crystal & space group & method & result \\
\hline
monoclinic Ba$_{6}$Sb$_{2}$I$_{3}$Br & #12 & r²SCAN+rVV10 & electrons per atom (filled shells, Ba 5p) 6.0; band centre from the Fermi level (filled shells, Ba 5p) -14.90 eV; electrons per atom (filled shells, Sb 5s) 1.8; band centre from the Fermi level (filled shells, Sb 5s) -8.82 eV; electrons per atom (filled shells, Sb 5p) 5.0; band centre from the Fermi level (filled shells, Sb 5p) -2.03 eV \\
orthorhombic AuAlTe$_{2}$ (gold aluminum telluride) & #72 & r²SCAN+rVV10 & elastic constant (C11) 64.3 GPa; elastic constant (C12) 19.7 GPa; elastic constant (C13) 17.6 GPa; elastic constant (C22) 21.3 GPa; elastic constant (C23) 13.7 GPa; elastic constant (C33) 55.6 GPa \\
Ca3P3N7 & P2/c & r²SCAN shifted to the HSE06 gap & refractive index at long wavelengths 2.04; electronic permittivity 4.18; refractive index at 589 nm 2.09; birefringence at long wavelengths 0.052; birefringence at 589 nm 0.058; Abbe number 35 \\
RbSbO(OH)4 & P-1 & r2SCAN & electrons per atom (filled shells, O 2p) 5.1; band centre from the valence band top (filled shells, O 2p) -2.12 eV; electrons per atom (filled shells, H 1s) 0.3; band centre from the valence band top (filled shells, H 1s) -5.39 eV \\
monoclinic RbCa$_{2}$NpBr$_{8}$ (rubidium calcium neptunium bromide) & #10 & r²SCAN+U & formation energy -2.10 eV per atom \\
tetragonal CrMn$_{2}$CoN (chromium manganese cobalt nitride) & #123 & r2SCAN & mean interband ε2 from 800 to 2500 nm 22 \\
tetragonal Mn$_{2}$Ni$_{4}$GaAl intermetallic & #123 & r2SCAN & site moments (Ni) 0.63 μB; site moments (Ga) -0.03 μB; site moments (Al) -0.05 μB \\
orthorhombic BiCu$_{3}$O$_{2}$(SeO$_{3}$)$_{2}$Cl & #59 & r²SCAN+rVV10 & gap slope with pressure -10.0 meV/GPa; calculated gap slope with log volume 0.69 eV; calculated least direct gap slope with log volume -1.96 eV; log moment slope with log volume 0.07; hydrostatic bulk modulus 69.0 GPa \\
orthorhombic SrZn$_{2}$AlGe (strontium zinc aluminum germanide) & #44 & r2SCAN & quadrupole coupling size (Al) 6.55 MHz; highest NQR line (Al) 1.88 MHz; field gradient Vzz (Ge) -0.86 ×10²¹ V/m²; field gradient's asymmetry (Ge) 0.11; quadrupole coupling size (Ge) 4.09 MHz; highest NQR line (Ge) 0.681 MHz \\
orthorhombic Ti$_{2}$CuZn$_{6}$ intermetallic & #65 & r2SCAN & elastic constant (C44) 76.3 GPa; elastic constant (C55) 62.7 GPa; elastic constant (C66) 44.4 GPa \\
C15H15Cl2N3O4 & P-1 & r²SCAN+rVV10 & hole mass (at 20° from the normal to the ac plane) 13 m_e; hole mass (at 18° from [110]) 40 m_e \\
tetragonal Ba$_{2}$MgAu$_{3}$As$_{4}$ (barium magnesium gold arsenide) & #115 & r2SCAN & interband ε2 (0.5 eV) 17; interband ε2 (0.75 eV) 10; interband ε2 (1 eV) 7.4; interband ε2 (1.25 eV) 7.7; interband ε2 (1.5 eV) 9.6; interband ε2 (2 eV) 11 \\